We ran DFT-r2SCAN on LaIn$_{3}$ (No. 139) and found that its imaginary dielectric function ε$_{2}$ (interband only) at 3 eV is 7.6 and its imaginary dielectric function ε$_{2}$ (interband only) at 5 eV is 6.5.
When La$_{2}$Pd$_{5}$Al$_{3}$ (No. 72) is calculated with DFT-r2SCAN, the imaginary dielectric function ε$_{2}$ (interband only) at 0.5 eV is 96, the imaginary dielectric function ε$_{2}$ (interband only) at 0.75 eV is 54, the imaginary dielectric function ε$_{2}$ (interband only) at 1 eV is 40, the imaginary dielectric function ε$_{2}$ (interband only) at 1.25 eV is 27, the imaginary dielectric function ε$_{2}$ (interband only) at 1.5 eV is 21 and the imaginary dielectric function ε$_{2}$ (interband only) at 2 eV is 15.
We ran DFT-r2SCAN on Y$_{3}$Tl$_{5}$ (No. 63) and found that its imaginary dielectric function ε$_{2}$ (interband only) at 0.5 eV is 78, its imaginary dielectric function ε$_{2}$ (interband only) at 0.75 eV is 51, its imaginary dielectric function ε$_{2}$ (interband only) at 1 eV is 46, its imaginary dielectric function ε$_{2}$ (interband only) at 1.25 eV is 34, its imaginary dielectric function ε$_{2}$ (interband only) at 1.5 eV is 30 and its imaginary dielectric function ε$_{2}$ (interband only) at 2 eV is 21.
When NbNiCuZn (No. 216) is calculated with DFT-r2SCAN, the imaginary dielectric function ε$_{2}$ (interband only) at 3 eV is 15 and the imaginary dielectric function ε$_{2}$ (interband only) at 5 eV is 11.